Computed values

[DFT-r2SCAN] amorphous In-Ga-Zn-O (In:Ga:Zn = 2:1:2), O atom (bonded to 2 Ga and 1 Zn; 2.90 Å from the defect) at interstitial H (charge -1; as H on metal; nearest metals Zn at 1.5 Å, Zn at 1.9 Å, Zn at 2.3 Å, In at 2.7 Å and Zn at 3.3 Å) (remark: such values missed their lab check; a learned potential made the glass; usually not the lowest form at this charge; includes a lasting rearrangement of the glass): C_Q (e²qQ/h) of ¹⁷O = 3.90 MHz, quadrupolar asymmetry parameter η_Q = 0.38
[HSE06 ΔSCF] a-HfO2/a-InGaZnO4 stack, Ga atom (bonded to 3 O at 1.80 to 1.82 Å and 1 F at 1.88 Å; bonded to the added F; 3.3 Å into the amorphous InGaZnO4 from the interface) at an O vacancy with added F (charge +1; 2.6 Å into the amorphous InGaZnO4 from the interface) in a stack (remark: atoms' shifts narrowly missed their lab check; one small model of the interface; includes a wider rearrangement of the stack): gallium 2p binding energy minus its average over the interior of the amorphous InGaZnO4 lacking the defect = 0.78 eV
[ωB97M(2)//PBE0-D3(BJ)] gas-phase reaction MoCl2(OiPr)3 → MoCl2(OiPr)2 + OiPr (remark: not checked against measurements): DH_298 (bond dissociation enthalpy) = 291.4 kJ/mol
[DFT-r2SCAN] Al3Ni5 [Cmmm, orthorhombic], substitutional Cl (Cl_Ni) in the off-centre configuration, the 4h Ni site, with the a axis shorter than b: relaxation volume V_rel calculated with a supercell of 192 lattice sites = 11.5 Å^3, nearest defect atom–Ni distance = 2.12 Å, off-centre displacement of the Cl defect atom from its site = 0.81 Å
[HSE06 on r²SCAN geometries] amorphous In-Ga-Zn-O (In:Ga:Zn = 1:3:2), Ga atom (neighbours O at 1.83, 1.83, 1.85 and 1.90 Å; nearest metal Ga at 2.98 Å; 3.55 Å from the defect) at interstitial H (charge 0; as H on metal; nearest metals Zn at 1.7 Å, Zn at 1.9 Å, Zn at 2.7 Å, In at 2.8 Å and Zn at 2.8 Å) (remark: a learned potential made the glass; this form is never the stable one in HSE06): atomic s spin population ρ_s in the PAW sphere = -0.001 electrons, spin-up minus spin-down p occupancy of the atom's PAW sphere = 0.000 electrons, d-orbital spin population in the atom's PAW sphere = 0.001 electrons
[ωB97M-V//ωB97X-D3(BJ)] gaseous Mo(CO)4(PH3), name: tetracarbonyl(phosphine)molybdenum (remark: not checked against measurements): VIE = 7.69 eV, VEA = 1.25 eV, AEA = 1.42 eV, anion VDE = 1.74 eV
[r²SCAN+rVV10] tetragonal (P42/nmc) HfO2 with uncompensated vacancies on 6.25% of the O sites, stress-free, Hf32O60 cell (remark: the tetragonal cell is distorted, and is tetragonal only on average): average QTAIM atomic charge of Hf = 2.58 e, average QTAIM atomic charge of O = -1.38 e
[optB88-vdW//r²SCAN+rVV10] TiN(100) (clean surface), reaction [C6H13S]* + MoO2Cl2 → Cl* + [C6H13S]MoO2Cl at a full inhibitor layer of hexanethiol (bound by HexSH → C6H13S* + ½ H2; 5.6 per nm²), less one molecule per cell,, 1.78 nm² cell (remark: not checked against measurements; a lower path may exist; from a constrained structure, not a true saddle; its electronic state is in doubt; the top may be a constrained point on the way into the layer): apparent barrier (transition state vs. separated reactants) = -0.35 eV
[rev-vdW-DF2 on r²SCAN+rVV10 geometries] amorphous phase of InGaZnO4, reaction In-O + H2O → In-OH + H-O of one molecule with one In-O bond, at one 2.13 Å bond picked for a low transition state, with the attacked In bonded to 5 O, and the leaving O to 1 Ga and 2 In at angles of 94° and 120° to the bond (remark: barely checked against measurements; a learned potential made the glass; other bonds change too; probably about 0.2 eV too low, to judge by coupled cluster on molecules; the search is unsure in glasses with a metal; includes the molecule's move from another atom, where it may react more easily; the attacked bond doesn't fully break): barrier to reaction from the molecule's energetically most favourable state beside the bond = 0.94 eV
[r²SCAN+rVV10] o-HfO2 (Pca2₁, polar), clamped to the polar phase's (111) plane at +1% biaxial strain, in its own lowest orientation (remark: not checked against measurements): minimum pseudocubic lattice parameter = 5.039 Å, intermediate edge length of the pseudocubic cell = 5.060 Å, longest pseudocubic lattice parameter = 5.256 Å
[transition-state theory on optB88-vdW//r²SCAN+rVV10] clean tungsten (110) surface, reaction [C7H5O]* + HfCp(NMe2)3 → NMe2* + [C7H5O]Hf(C5H5)(NMe2)2* (HfCp(NMe2)3 = (cyclopentadienyl)tris(dimethylamido)hafnium) at a full inhibitor layer of benzaldehyde (bound by benzaldehyde → C7H5O* + ½ H2; 2.0 per nm²), 1.48 nm² cell, gas at 10 Pa (remark: not checked against measurements; with estimated vibrations): log10 of the site-normalized net reaction rate in s⁻¹ at 150 °C, with competing channels neglected = -15.5, log10 of the site-normalized net reaction rate in s⁻¹ at 250 °C, with competing channels neglected = -13.9, log10 of the site-normalized net reaction rate in s⁻¹ at 350 °C, with competing channels neglected = -12.8
[ωB97X-D3(BJ)] Al(CH2)(CH3)2 + H2O abstraction channel of the gas-phase Al(CH3)3 + OH reaction: molar reaction entropy Δ_rS at T = 298 K and p = 1 bar = 13.7 J/(mol K), ZPE correction to ΔH_rxn = 1.1 kJ/mol
[RPBE on rescaled r²SCAN geometries] AlRu [Pm-3m, cubic], free-standing (100) nanofilm (thickness 1.04 nm), 7 atomic layers, both faces Al-terminated, with 5.6 H atoms/nm² adsorbed in an ordered layer on the top face (remark: this method missed its lab check on elements' work functions): average work function of the top and bottom surfaces = 4.16 eV
[PBE0-D3(BJ)] gas-phase reaction Rh(acac)3 + HF → RhF(acac)2 + Hacac, acac: acetylacetonato: imaginary frequency of the transition state (absolute value) = 162 1/cm, F-H distance of the breaking bond at the TS = 0.983 Å, Rh-O distance of the breaking bond at the TS = 2.781 Å, internuclear distance of the partially formed O-H bond in the activated complex = 1.398 Å, internuclear distance of the partially formed Rh-F bond in the activated complex = 2.516 Å
[BEEF-vdW on rescaled rev-vdW-DF2 geometries] one N atom filling a single Ir vacancy 4.4 Å beneath the Al/Ir-terminated (110) facet of IrAl, N relaxes off the site (remark: the same calculation in rev-vdW-DF2 missed its lab check on pure metals): ΔE_sub (N from NH3(g) − 3/2 H2(g), Ir to Ir(s)) = 3.94 eV
[r²SCAN+rVV10] HCl on clean Pd(111), coverage 0.95 per nm², reacted: split into Cl (on Pd) and H (on Pd), 1 Cl-H bond opened (remark: this method missed its lab check): reactive adsorption energy relative to the gas-phase molecule (negative = exothermic) = -1.76 eV
[r²SCAN+rVV10] monoclinic (P21/c) Hf0.5Zr0.5O2 with Mg on 3.12% of the cation sites and compensating vacancies on 1.56% of the O sites, clamped to the polar phase's (111) plane at +2% biaxial strain, in its own lowest orientation, one quasi-random Zr16Hf15MgO63 cell (remark: not checked against measurements): minimum pseudocubic lattice parameter = 4.960 Å, intermediate edge length of the pseudocubic cell = 5.111 Å, longest pseudocubic lattice parameter = 5.318 Å
[LC-ωPBE] a C dangling bond (backed by three Si) near the interface of SiO2 on the polar faces of 4H-SiC (model 4), 0.8 Å into the 4H-SiC from interface 2, the C face, (000-1), of 4H-SiC against SiO2, total charge 0, reaction: C• + H2 → C-H + H (remark: one path at one site in one model; the reactants have a lower arrangement; the same calculation in HSE06 missed its lab check): initial-state energy, E_IS, with the lone neutral dangling bond and H2 in the gas phase as the energy zero = 0.90 eV
[DFT-r2SCAN] cubic AsB, interstitial H atom, in the lowest form on its migration path (remark: not checked against measurements): relaxation volume at charge +1, Fermi level at the top of the valence band = 8.3 Å^3, Ω_rel for q = +1 with E_F at the conduction-band minimum = 7.2 Å^3
[r²SCAN+rVV10//rev-vdW-DF2] surface reaction MoF5* + Al* ⟶ MoF4* + AlF* on the Mo(110) slab (remark: this method puts whole depositions too far uphill): energy change of the surface reaction, each species adsorbed on its own = -1.22 eV
[PBE0-D3(BJ)] gas-phase reaction BiH2(NiPr2) → BiH2(NHiPr) + propene: imaginary frequency of the transition state (absolute value) = 1329 1/cm, C-H distance of the breaking bond at the TS = 1.622 Å, N-C distance of the breaking bond at the TS = 1.598 Å, internuclear distance of the partially formed N-H bond in the activated complex = 1.172 Å
[PBEsol ΔSCF on r²SCAN+rVV10 geometries] α-cristobalite SiO2(101) slab with a surface F density of 4.9 atoms/nm², C atom (bonded to 3 H and N; one of 2 alike) of intact adsorbed SiMe3(NMe2), coverage 0.61 per nm² (remark: its lab check passed, but had no case like this): C 1s binding energy (referenced to the vacuum level of the adsorbate-free surface, calibrated to one measured line) = 291.88 eV
[ωB97M-V//r²SCAN+rVV10 with a CCSD(T) cluster correction] Si(100)-(2×1):H, one H per surface dimer atom, reaction Si-H* + AlEt3 → Si-AlEt2* + C2H6 (ligand exchange on a hydrogen-ended surface), 1.18 nm² cell (remark: not checked against measurements): E_ads of the unreacted molecule (negative = bound) = -0.77 eV, energy change on going from the separated reactants to the separated products = -0.97 eV, energy of reaction from isolated reactants to adsorbed products, before any product desorbs = -1.25 eV, desorption energy of the volatile product = 0.27 eV
[rev-vdW-DF2//r²SCAN+rVV10] hydroxylated m-ZrO2 (-111) surface, bridging OH density 4.5 nm⁻², following replacement of 4.5 OH nm⁻² by F, reaction OH(surface) + 1/2 F2(g) → F(surface) + 1/2 O2(g) + 1/2 H2(g), 1.33 nm² cell (remark: not checked against measurements): mean differential reaction energy over the range from zero to this coverage = -0.74 eV